gaseous ZnH(OMe) (name: hydrido(methoxo)zinc) was studied in binary-encounter-Bethe (BEB) theory on Hartree-Fock orbitals with an ωB97M-V threshold (remark: not checked against measurements), where its maximum total electron-impact ionization cross section equals 7.69 Å² and its position of the maximum in the electron ionisation cross-section equals 86 eV. gaseous Si(SiMe3)Cl3 (name: trichloro(trimethylsilyl)silane) was studied in binary-encounter-Bethe (BEB) theory on Hartree-Fock orbitals with an ωB97M-V threshold (remark: not checked against measurements), where its maximum total electron-impact ionization cross section equals 23.1 Å² and its position of the maximum in the electron ionisation cross-section equals 70 eV. Within binary-encounter-Bethe (BEB) theory on Hartree-Fock orbitals with an ωB97M-V threshold, gaseous Nb(OMe)3 (name: trimethoxoniobium) (remark: not checked against measurements; Hartree-Fock's electronic state may differ from DFT's) is found to have a maximum total electron-impact ionization cross section of 18.4 Å² and a position of the maximum in the electron ionisation cross-section of 80 eV. Within binary-encounter-Bethe (BEB) theory on Hartree-Fock orbitals with an ωB97M-V threshold, gaseous SiH(OSiH3) (name: hydrido(siloxo)silicon) (remark: not checked against measurements) is found to have a maximum total electron-impact ionization cross section of 9.00 Å² and a position of the maximum in the electron ionisation cross-section of 66 eV. Within binary-encounter-Bethe (BEB) theory on Hartree-Fock orbitals with an ωB97M-V threshold, gaseous VO2 (name: vanadium dioxide) (remark: not checked against measurements; its ionization threshold is unsure; Hartree-Fock's electronic state may differ from DFT's) is found to have a maximum total electron-impact ionization cross section of 5.96 Å² and a position of the maximum in the electron ionisation cross-section of 100 eV. Within binary-encounter-Bethe (BEB) theory on Hartree-Fock orbitals with an ωB97M-V threshold, gaseous Rh(CO)(NH3) (name: ammine(carbonyl)rhodium) (remark: not checked against measurements; Hartree-Fock's electronic state may differ from DFT's) is found to have a maximum total electron-impact ionization cross section of 11.9 Å² and a position of the maximum in the electron ionisation cross-section of 81 eV. Within binary-encounter-Bethe (BEB) theory on Hartree-Fock orbitals with an ωB97M-V threshold, gaseous Zn(OtBu)2 (name: bis(tert-butoxo)zinc) (remark: not checked against measurements) is found to have a maximum total electron-impact ionization cross section of 26.2 Å² and a position of the maximum in the electron ionisation cross-section of 82 eV. Within binary-encounter-Bethe (BEB) theory on Hartree-Fock orbitals with an ωB97M-V threshold, gaseous SnCl2(NHMe2) (name: dichloro(dimethylamine)tin) (remark: not checked against measurements) is found to have a maximum total electron-impact ionization cross section of 17.9 Å² and a position of the maximum in the electron ionisation cross-section of 68 eV. gaseous Si(OMe)3(OEt) (name: ethoxytrimethoxysilane) was studied in binary-encounter-Bethe (BEB) theory on Hartree-Fock orbitals with an ωB97M-V threshold (remark: not checked against measurements), where its maximum total electron-impact ionization cross section equals 21.3 Å² and its position of the maximum in the electron ionisation cross-section equals 86 eV. gaseous CFCl2 (name: dichlorofluoromethyl radical) was studied in binary-encounter-Bethe (BEB) theory on Hartree-Fock orbitals with an ωB97M-V threshold, where its maximum total electron-impact ionization cross section equals 8.27 Å². Within binary-encounter-Bethe (BEB) theory on Hartree-Fock orbitals with an ωB97M-V threshold, gaseous Si(NH2)2 (name: diamidosilicon) (remark: not checked against measurements) is found to have a maximum total electron-impact ionization cross section of 8.48 Å² and a position of the maximum in the electron ionisation cross-section of 68 eV. Within binary-encounter-Bethe (BEB) theory on Hartree-Fock orbitals with an ωB97M-V threshold, gaseous Nb(NtBu)(NEt2)2 (name: (tert-butylimido)bis(diethylamido)niobium) (remark: not checked against measurements; Hartree-Fock's electronic state may differ from DFT's) is found to have a maximum total electron-impact ionization cross section of 43.1 Å² and a position of the maximum in the electron ionisation cross-section of 76 eV. Within binary-encounter-Bethe (BEB) theory on Hartree-Fock orbitals with an ωB97M-V threshold, gaseous Al2Me6 (name: trimethylaluminium dimer) (remark: not checked against measurements) is found to have a maximum total electron-impact ionization cross section of 23.7 Å² and a position of the maximum in the electron ionisation cross-section of 69 eV. Within binary-encounter-Bethe (BEB) theory on Hartree-Fock orbitals with an ωB97M-V threshold, gaseous Ru(CO)3(OH2) (name: aquatricarbonylruthenium) (remark: not checked against measurements; Hartree-Fock's electronic state may differ from DFT's) is found to have a maximum total electron-impact ionization cross section of 16.3 Å² and a position of the maximum in the electron ionisation cross-section of 88 eV. Within binary-encounter-Bethe (BEB) theory on Hartree-Fock orbitals with an ωB97M-V threshold, gaseous AlCl2(NCO) (name: dichloro(isocyanato)aluminium) (remark: not checked against measurements) is found to have a maximum total electron-impact ionization cross section of 12.0 Å² and a position of the maximum in the electron ionisation cross-section of 78 eV. Within binary-encounter-Bethe (BEB) theory on Hartree-Fock orbitals with an ωB97M-V threshold, gaseous HfCl2 (name: hafnium dichloride) (remark: not checked against measurements; Hartree-Fock's electronic state may differ from DFT's) is found to have a maximum total electron-impact ionization cross section of 11.0 Å² and a position of the maximum in the electron ionisation cross-section of 65 eV. Within binary-encounter-Bethe (BEB) theory on Hartree-Fock orbitals with an ωB97M-V threshold, gaseous Mg(NHMe)2 (name: bis(methylamido)magnesium) (remark: not checked against measurements) is found to have a maximum total electron-impact ionization cross section of 14.1 Å² and a position of the maximum in the electron ionisation cross-section of 70 eV. gaseous SbH2 (name: antimony dihydride) was studied in binary-encounter-Bethe (BEB) theory on Hartree-Fock orbitals with an ωB97M-V threshold (remark: not checked against measurements), where its maximum total electron-impact ionization cross section equals 5.99 Å² and its position of the maximum in the electron ionisation cross-section equals 50 eV. gaseous SiCpF2 (name: (cyclopentadienyl)difluorosilicon) was studied in binary-encounter-Bethe (BEB) theory on Hartree-Fock orbitals with an ωB97M-V threshold (remark: not checked against measurements), where its maximum total electron-impact ionization cross section equals 14.5 Å² and its position of the maximum in the electron ionisation cross-section equals 82 eV. Within binary-encounter-Bethe (BEB) theory on Hartree-Fock orbitals with an ωB97M-V threshold, gaseous Si(NMe2)4 (name: tetrakis(dimethylamino)silane) (remark: not checked against measurements) is found to have a maximum total electron-impact ionization cross section of 33.5 Å² and a position of the maximum in the electron ionisation cross-section of 76 eV. Within binary-encounter-Bethe (BEB) theory on Hartree-Fock orbitals with an ωB97M-V threshold, gaseous IrF(NH2) (name: amidofluoroiridium) (remark: not checked against measurements; Hartree-Fock's electronic state may differ from DFT's; a ground state's spin is unsure) is found to have a maximum total electron-impact ionization cross section of 8.76 Å² and a position of the maximum in the electron ionisation cross-section of 87 eV. Within binary-encounter-Bethe (BEB) theory on Hartree-Fock orbitals with an ωB97M-V threshold, gaseous ReO2(NMe2) (name: (dimethylamido)dioxorhenium) (remark: not checked against measurements; Hartree-Fock's electronic state may differ from DFT's) is found to have a maximum total electron-impact ionization cross section of 13.9 Å² and a position of the maximum in the electron ionisation cross-section of 85 eV. gaseous RhOI (name: iodooxorhodium) was studied in binary-encounter-Bethe (BEB) theory on Hartree-Fock orbitals with an ωB97M-V threshold (remark: not checked against measurements; its ionization threshold is unsure; Hartree-Fock's electronic state may differ from DFT's), where its maximum total electron-impact ionization cross section equals 11.1 Å² and its position of the maximum in the electron ionisation cross-section equals 68 eV. gaseous pyrazine was studied in binary-encounter-Bethe (BEB) theory on Hartree-Fock orbitals with an ωB97M-V threshold, where its maximum total electron-impact ionization cross section equals 10.9 Å². Within binary-encounter-Bethe (BEB) theory on Hartree-Fock orbitals with an ωB97M-V threshold, gaseous Pd(PMe3) (name: (trimethylphosphine)palladium) (remark: not checked against measurements; Hartree-Fock's electronic state may differ from DFT's) is found to have a maximum total electron-impact ionization cross section of 19.7 Å² and a position of the maximum in the electron ionisation cross-section of 72 eV. gaseous IrMeCl2 (name: dichloro(methyl)iridium) was studied in binary-encounter-Bethe (BEB) theory on Hartree-Fock orbitals with an ωB97M-V threshold (remark: not checked against measurements; Hartree-Fock's electronic state may differ from DFT's), where its maximum total electron-impact ionization cross section equals 13.9 Å² and its position of the maximum in the electron ionisation cross-section equals 75 eV. gaseous AsBr3 (name: arsenic tribromide) was studied in binary-encounter-Bethe (BEB) theory on Hartree-Fock orbitals with an ωB97M-V threshold (remark: not checked against measurements), where its maximum total electron-impact ionization cross section equals 15.0 Å² and its position of the maximum in the electron ionisation cross-section equals 62 eV. gaseous COF2 (name: carbonyl fluoride) was studied in binary-encounter-Bethe (BEB) theory on Hartree-Fock orbitals with an ωB97M-V threshold, where its maximum total electron-impact ionization cross section equals 4.45 Å². gaseous TeCl(OEt) (name: chloro(ethoxo)tellurium) was studied in binary-encounter-Bethe (BEB) theory on Hartree-Fock orbitals with an ωB97M-V threshold (remark: not checked against measurements), where its maximum total electron-impact ionization cross section equals 14.3 Å² and its position of the maximum in the electron ionisation cross-section equals 71 eV. gaseous InH2(OH2) (name: aquadihydridoindium) was studied in binary-encounter-Bethe (BEB) theory on Hartree-Fock orbitals with an ωB97M-V threshold (remark: not checked against measurements), where its maximum total electron-impact ionization cross section equals 7.64 Å² and its position of the maximum in the electron ionisation cross-section equals 71 eV. Within binary-encounter-Bethe (BEB) theory on Hartree-Fock orbitals with an ωB97M-V threshold, gaseous B(O)H (name: hydridooxoboron) (remark: not checked against measurements) is found to have a maximum total electron-impact ionization cross section of 3.33 Å² and a position of the maximum in the electron ionisation cross-section of 88 eV. gaseous InH(OiPr) (name: hydrido(isopropoxo)indium) was studied in binary-encounter-Bethe (BEB) theory on Hartree-Fock orbitals with an ωB97M-V threshold (remark: not checked against measurements), where its maximum total electron-impact ionization cross section equals 13.9 Å² and its position of the maximum in the electron ionisation cross-section equals 78 eV.